Calculated properties

unsupported 5-cation-layer Hf<sub>0.5</sub>Zr<sub>0.5</sub>O<sub>2</sub> (101) slab cleaved from the tetragonal P42/nmc phase, indexed with a = 3.6 Å, b = 3.6 Å, c = 5.2 Å, alternating Hf/Zr layers, coverage of 3 HCl per 45 Å² surface cell on each side; PBEsol on r2SCAN+rVV10 geometries (remark: not checked against measurements; it may have no barrier to the lower form; sensitive to the arrangement of H; only metastable); absolute vacuum-level difference between the two surfaces: 0.20 eV
substrate-free (10-10) slab of 4 cation planes cut from hexagonal La<sub>2</sub>O<sub>3</sub> (space group P-3m1), 2 H<sub>2</sub>O adsorbed per side per 48 Å², (2×1) surface unit cell, indices of the 3.9 × 3.9 × 6.1 Å bulk cell; HSE06 on r2SCAN+rVV10 geometries (remark: not checked against measurements; sensitive to the arrangement of H); absolute vacuum-level difference between the two surfaces: 0.21 eV
freestanding rutile-type GeO<sub>2</sub> (P42/mnm) nanosheet with (101) faces and a thickness of 6 cation layers, 2×1 lateral supercell (A = 46 Å²), top and bottom surfaces each carrying 2 HF; PBEsol on r2SCAN+rVV10 geometries (remark: not checked against measurements; sensitive to the arrangement of H); absolute vacuum-level difference between the two surfaces: 0.00 eV